Computed values

At the PBE0-D3(BJ) level, the gas-phase reaction Bi(SiH3)Cl2 → BiCl2 + SiH3 shows a Bi-Si distance to the leaving ligand in the reactant of 2.680 Å, a total Wiberg-Mayer bond order to the leaving ligand of 0.96, a relaxed force constant of the bond that breaks of 119 N/m, a Bader charge on the leaving ligand in the reactant of 0.07 e and an electronic dissociation energy to unrelaxed fragments of 215 kJ/mol.